Calculated properties

With DFT (r2SCAN), we obtain for Rb3NaBaW3O12 in Ia-3 a net moment of 0.0 μB per atom.
With vdW-DF3-opt2, we obtain for Nb2WTe3S6 in Pmc21, No. 26 a net moment of 0.0 μB per atom.